Calculated properties

| crystal | symmetry | system | method | remark | result |
|---|---|---|---|---|---|
| rutile TiO2 with 1 Al for Ti and 1 interstitial H in 8 formula units | - | lowest arrangement found, (110) film clamped to the lattice of RuO2, space group P1 | r2SCAN+rVV10 | not checked against measurements | strain-induced energy change ΔE from the zero-stress state 96.3 meV per formula unit; mean in-plane stress (positive for tension) 5.4 GPa; strain applied to the film plane via the basal-plane lattice parameter (tension positive) -2.46 %; in-plane strain ε_c imposed through lattice constant c (tensile > 0) 5.56 % |
| amorphous SiO2 with 4.1 OH/nm² | - | reaction MoF6 → MoF5* + F* at a full inhibitor layer of butylphosphonic acid (bound by BuPO3H2 + OH* → PC4H10O3* + H2O; 3.4 per nm²), cell footprint 1.45 nm², gas pressure set to 10 Pa | transition-state theory on optB88-vdW//r2SCAN+rVV10 | not checked against measurements; an unconfirmed saddle; one patch of a glass that a learned potential made; the slab has a lower form; with estimated vibrations | log10 k_fwd (k_fwd in s⁻¹, adsorbed reactant) at 400 °C -0.4 |
| single WS2 sheet placed on a single polar sheet of CuInP2Se6 | - | 2x2 on 1x1, misfit strain in the polar layer, difference between its polarization states, P toward WS2 minus P away | rev-vdW-DF2 | not checked against measurements | ΔE -1.54 meV Å⁻²; Δ[φ(vacuum above) − φ(vacuum below)] 0.648 V; shift of the WS2 valence band maximum relative to that of the polar layer -0.295 eV; change in conduction band offset (WS2 CBM minus polar-layer CBM) -0.334 eV; mean electrostatic potential shift Δφ at the atoms of WS2 minus that at the atoms of the polar layer 0.314 V |
| Cl at the Σ11 (113)[1-10] symmetric tilt grain boundary in bcc Mo | - | most stable site, one solute atom per 0.99 nm² | r2SCAN meta-GGA | - | nearest Mo neighbour distance from the Cl solute 2.33 Å; Q_Bader(Cl solute) -0.90 e; atomic volume of the Cl solute (Voronoi) 14.9 Å^3 |
| surface reaction Al(CH3)3* + RuF5* ⟶ Al(CH3)3F* + RuF4* on the Al-terminated RuAl(100) slab | - | - | harmonic transition-state theory on RPBE//rev-vdW-DF2 | a lower minimum lies just before the saddle; DFT didn't follow the whole path | log₁₀(k_1/s⁻¹), forward step, per site with θ = 1 for each adsorbed reactant, T = 200 °C 11.5; log₁₀(k_1/s⁻¹), forward step, per site with θ = 1 for each adsorbed reactant, T = 300 °C 12.0; log₁₀(k_1/s⁻¹), forward step, per site with θ = 1 for each adsorbed reactant, T = 400 °C 12.3 |
| aminated monoclinic HfO2(001) slab with 3.8 NH2 and 3.8 OH per nm², both in bridge sites | - | O atom (in C5H7O2; bonded to C, and to 2 Hf of the surface) of reacted acetylacetone (enol) (split into C5H7O2 (on Hf) and H (on N)), surface concentration Γ = 0.95 nm⁻² | PBEsol ΔSCF on r2SCAN+rVV10 geometries | not checked against measurements; the surface is metastable, as it has a lower form; other products may be lower | shift in oxygen 1s binding energy from that of oxygen bonded to carbon in acetylacetone vapor -0.68 eV |
| NiAl(110) slab with Al/Ni termination and a NH2 adsorbate layer | - | 0.94 nm² of surface per periodic cell | RPBE//rev-vdW-DF2 | not checked against measurements | adsorbate formation energy averaged over the layer, 1.1 nm⁻², with chemical potentials set by NH3(g) and H2(g) 0.02 eV; adsorbate formation energy averaged over the layer, 4.3 nm⁻², with chemical potentials set by NH3(g) and H2(g) 0.10 eV; adsorbate formation energy averaged over the layer, 6.4 nm⁻², with chemical potentials set by NH3(g) and H2(g) 0.14 eV; adsorbate formation energy averaged over the layer, 8.5 nm⁻², with chemical potentials set by NH3(g) and H2(g) 0.15 eV |
| CH2CHC_ads on cobalt (0001) | - | - | rev-vdW-DF2 | - | adsorbate net charge from Bader charge analysis -0.73 e; Δφ on adsorption at 0.85 nm² per adsorbate -0.54 eV; wavenumber of the stiffest harmonic adsorbate mode 3039 cm⁻¹ |
| clean copper (110) surface | - | inhibitor layer of aniline (bound by aniline → C6H6N* + ½ H2), cell footprint 1.08 nm² | r2SCAN+rVV10 | this method missed its lab check on layers' densities and losses | saturation coverage, until sites run out or further molecules gain over 0.9 eV less than the first 3.7 molecules per nm² |
| bare Ru(0001) | - | reaction HfCp2Cl2 → Hf(C5H5)Cl2* + C5H5* (HfCp2Cl2 = dichlorobis(cyclopentadienyl)hafnium), 1.01 nm² cell | r2SCAN+rVV10 | not checked against measurements | final-state energy with products adsorbed, relative to reactants at infinite separation -4.05 eV |
| low-density amorphous InGaZnO4 (5.24 g/cm³) | - | In atom (bonded to 4 O and 1 H; to 5 O without the defect; 2.09 Å from the defect) at an O vacancy holding one H (charge -1; as H on metal; the missing O was bonded to 1 In and 2 Zn; nearest metals In at 1.7 Å, Zn at 1.8 Å, Zn at 1.9 Å, Zn at 2.5 Å and Zn at 3.2 Å) | HSE06 on r2SCAN geometries | such values missed their lab check, which had only other elements; a learned potential made the glass; metals trap two of the electrons, and in HSE06 such forms are almost never as stable as charge +1 | ¹¹⁵In C_Q -242 MHz |
| isolated neutral Na–Hf atom pair | - | putative electronic ground state | scalar-relativistic r2SCAN | - | energy separation of the two lowest-lying electronic configurations found at an internuclear distance of 0.7 Å 0.84 eV; energy separation of the two lowest-lying electronic configurations found at an internuclear distance of 0.8 Å 0.89 eV; energy separation of the two lowest-lying electronic configurations found at an internuclear distance of 0.9 Å 0.77 eV; energy separation of the two lowest-lying electronic configurations found at an internuclear distance of 1 Å 0.46 eV; energy separation of the two lowest-lying electronic configurations found at an internuclear distance of 1.1 Å 0.13 eV; energy separation of the two lowest-lying electronic configurations found at an internuclear distance of 1.2 Å 0.18 eV |
| Al-Mo compound Al8Mo3 | C2/m | Al vacancy, Al sublattice 4i, first neighbor Mo, first-neighbor distance 2.55 Å, cell choice β = 101° | r2SCAN + defect scattering theory | not checked against measurements; only the initial slope, as a whole at.% may add far less; may not be converged with the cell's size | orientationally averaged specific residual resistivity (dilute limit) 3610 μΩ cm per at.%; a-axis residual resistivity per atomic percent in the dilute limit 3100 μΩ cm per at.%; b-axis residual resistivity per atomic percent in the dilute limit 5340 μΩ cm per at.%; dilute-limit defect resistivity per at.% for current along c 2700 μΩ cm per at.% |
| a-Si3N4 with an areal density of 4.3 per nm² for NH2 and 4.3 per nm² for NH | - | MoCl5 adsorbed on a full inhibitor layer of HCOOH (bound by HCOOH + NH2* → CHO2* + NH3; 4.3 per nm²), cell footprint 1.16 nm² | optB88-vdW//r2SCAN+rVV10 | not checked against measurements; one patch of a glass that a learned potential made; the slab has a lower form | adsorption energy for molecular (undissociated) adsorption, negative if favorable -1.14 eV |
| OH⁻-mediated Si–N bond breaking in the Si(OH)2F-NHSiH3 cluster model of silicon nitride in water | - | microsolvated by 3 extra waters, 1 mol/L etchant, associative route | DLPNO-CCSD(T)/CBS//B3LYP-D4 plus ωB97M-V/SMD solvation | this method missed its lab check | ΔG_TS4 relative to the sum of the isolated reactants (Si-N scission, T = 25 °C) 3.8 kJ mol⁻¹; Gibbs free energy change from the separated reactants to the product complex at 25 °C -48.4 kJ mol⁻¹ |
| the gas-phase dissociative ionization e⁻ + Ga(NMe3) → Ga + NMe3⁺ + 2 e⁻ | - | - | PBE0-D3(BJ)//ωB97X-D3(BJ) | not checked against measurements | thermodynamic threshold energy at 0 K 8.11 eV |